Calculated properties

α-cristobalite SiO2(101) with 4.9 single Si-OH groups per nm², reaction O-H* + Si(nPr)Cl3 → O-Si(nPr)Cl2* + HCl (first ligand exchange), surface cell area 1.63 nm² | transition-state theory on r2SCAN+rVV10 (remark: this method missed its lab check on barriers; a higher saddle may lie on the way) | log10 of the rate of crossing the barrier in s⁻¹ (from the gas at 1 Torr, per free site, 100 °C) -4.9 | log10 of the rate of crossing the barrier in s⁻¹ (from the gas at 1 Torr, per free site, 200 °C) -4.1 | log10 of the rate of crossing the barrier in s⁻¹ (from the gas at 1 Torr, per free site, 300 °C) -3.6 | log10 of the rate of crossing the barrier in s⁻¹ (from the gas at 1 Torr, per free site, 400 °C) -3.2 | log10 of the rate constant of crossing the barrier in s⁻¹ (from the adsorbed state, 100 °C) 0.3 | log10 of the rate constant of crossing the barrier in s⁻¹ (from the adsorbed state, 200 °C) 2.6
H-terminated Si(100)-(2×1) (one H per dimer atom), etch step (*Si)2(*SiH)Si(OH) + H2O(g) → (*Si)(*SiH)Si(OH)2 + *SiH (H2O breaking the Si-Si back bond), 1.18 nm² supercell | transition-state theory on HSE06-D3(BJ)//r2SCAN+rVV10 with a ωB97M-V cluster correction (remark: r2SCAN+rVV10 missed its lab check on barriers) | log10 of the rate of crossing the barrier in s⁻¹ (from the gas at 1 Torr, per free site, 25 °C) -18.2 | log10 of the rate of crossing the barrier in s⁻¹ (from the gas at 1 Torr, per free site, 250 °C) -9.7 | log10 of the rate of crossing the barrier in s⁻¹ (from the gas at 1 Torr, per free site, 600 °C) -5.1 | log10 of the rate constant of crossing the barrier in s⁻¹ (from the adsorbed state, 25 °C) -15.1 | log10 of the rate constant of crossing the barrier in s⁻¹ (from the adsorbed state, 250 °C) -3.9 | log10 of the rate constant of crossing the barrier in s⁻¹ (from the adsorbed state, 600 °C) 2.1